* VCr₂Mn intermetallic [F-43m]: r²SCAN (remark: doubtful) a 5.944 angstrom, theoretical density 6.637 g/cm^3, ⟨dNN⟩ 2.574 angstrom, minimum distance between any two atoms 2.574 angstrom
* magnesium niobium sulfide MgNb₂S₄ [Pnnm], (001) slab, 5.0 Å thick film: HSE (remark: doubtful) ionization potential (IP) 4.92 eV
* NbRhNi₄ intermetallic [F-43m], Hf_Nb center, 1/4 substitution: r²SCAN DOS near EF (about ±0.4 eV) 1.119 states/eV per atom
* zirconium nickel silicide ZrNiSi [Imm2], Nb_Zr center (site 1 of 2), 1/8 substitution: HSE DOS near EF (about ±0.4 eV) 0.426 states/eV per atom
* hafnium vanadium platinum nitride Hf₂VPtN [P4/mmm]: LDA DOS near EF (about ±0.4 eV) 0.725 states/eV per atom
* Al₂Ga₃As₃Sb₂ [Cm]: HSE computed direct gap Eg,dir 1.384 eV
* gadolinium iron boride GdFe₂B₂ [I4/mmm], (100) slab, 7.2 Å thick film: HISS magnetic moment per atom 2.20 μB/atom
* Pt₂Cu₃Zn₃ intermetallic [Pmmm], Cu_Pt⁰ center, 32-atom simulation cell: r2SCAN+SOC DOS near EF (about ±0.4 eV) 0.306 states/eV per atom
* Zn₃Se₂Te [P6₃mc], S_Te center, dopant: S, 25%: GGA-PBEsol computed widest DOS gap near the Fermi level EF 0.429 eV, computed gap between the highest occupied and lowest unoccupied levels 0.429 eV
* Zr2NbAu [P4/mmm], (110) surface, 7.3 Å film: HSE DOS near EF (about ±0.2 eV) 0.949 states/eV per atom
* Rb₂PoCl₆ [I4/m]: GGA-PBEsol formation energy from the elements -1.40 eV per atom
* (010) Ca₂N₂I surface [C2/c], 4.1 Å thick film: GGA-PBEsol DOS near EF (about ±0.2 eV) 0.481 states/eV per atom
* ordered Sn₀.₅Ge₀.₂₅Si₀.₂₅ [Pm]: r²SCAN DOS near EF (about ±0.2 eV) 0.051 states/eV per atom
* Cs2TcFCl5 [I4mm]: r²SCAN computed energy gap 0.00 eV
* Mg3Ir2PdIn3 [P-62m], (10-10) surface, 19.9 Å film: r2SCAN+SOC E_surf 1.33 J/m²
* zinc aluminum telluride Zn₃Al₂Te₆ [R3], Znᵢ⁰ center, pure-element reservoirs, 33-atom supercell: HSE (remark: doubtful: it includes the strain energy of another functional's geometry) defect formation energy 1.28 eV
* Ti10BC5Si4 [P2/m]: r²SCAN formation energy from the elements -0.88 eV per atom
* cadmium mercury zinc telluride CdHg₂ZnTe₄ [P-4m2], V_Cd⁰ center, 32-atom simulation cell: r²SCAN computed widest DOS gap near the Fermi level EF 0.530 eV, computed gap between the highest occupied and lowest unoccupied levels 0.000 eV
* HfSn3S4Se4 [P3m1], neutral Sn vacancy (site 1 of 3), 36-atom cell: rev-vdW-DF2 computed widest DOS gap near the Fermi level EF 0.578 eV, computed gap between the highest occupied and lowest unoccupied levels 0.578 eV
* Ni₃Al₂ intermetallic [Fdd2], (100) slab, 6.3 Å thick film: r2SCAN+rVV10 (remark: doubtful: the cells may differ in a second way, such as a distortion that only some of them made, so their differences needn't come from the stated change) WF 4.87 eV
* (001) potassium antimony hexafluoride surface [Fm-3m], 9.0 Å thick film: HSE06@PBE ionization potential (IP) 11.63 eV
* MnPdNiAu intermetallic [I-4m2], Ag_Ni center, 1/8 substitution: AM05 (remark: doubtful) cell spin magnetic moment 0.501 Bohr magnetons
* Al₄In₂PSb₅ [P1], In_Sb⁰ center (site 3 of 5), pure-element reservoirs, 24-atom supercell: HSE (remark: doubtful: it includes the strain energy of another functional's geometry) defect formation energy 2.46 eV
* L10 PtNi, Cd_Pt center, dopant: Cd, 12.5%: vdW-DF-cx DOS near EF (about ±0.4 eV) 1.530 states/eV per atom
* LaN2 [Fm-3m]: MS-PBEl DOS near EF (about ±0.2 eV) 1.389 states/eV per atom, Fermi-surface average of vF 3.045 10⁵ m/s
* Y₃Cu₂Al intermetallic [P4/mmm]: r²SCAN DOS near EF (about ±0.4 eV) 0.627 states/eV per atom
* TiRhCu intermetallic [I4mm], (110) slab, 8.9 Å thick film: HSE WF 4.36 eV
* Ba2CaTeO6 [Fm-3m]: HSE volume 14.8 A^3/atom
* Sn₂GeS₃Se₃ [P3m1], Ge_Sn⁰ center (site 2 of 2), pure-element reservoirs, 36-atom supercell: HSE06+D3(BJ) (remark: doubtful: it includes the strain energy of another functional's geometry) defect formation energy 0.91 eV
* (100) rutile iridium(IV) oxide surface, 4.5 Å thick film: LDA WF 6.34 eV
* titanium germanide Ti₂Ge [I4/mmm], Pb_Ge center, 1/10 substitution: r2SCAN+SOC energy of substitution 1.78 eV
* vanadium manganese cobalt silicide V₂Mn₃CoSi₂ [R3m], (11-20) slab, 3.9 Å thick film: PET-OMat-S (machine-learned potential) E_surf 2.38 J/m²